Simulation summary

| crystal | space group | system | method | film's refractive index n at 270 nm | film's extinction coefficient k at 270 nm |
|---|---|---|---|---|---|
| Zr4N5 | C2/m | gap: HSE06, wavelength: 270, period: 109, width: 33, height: 163 | PBEsol, with independent particles | 2.77 | 1.28 |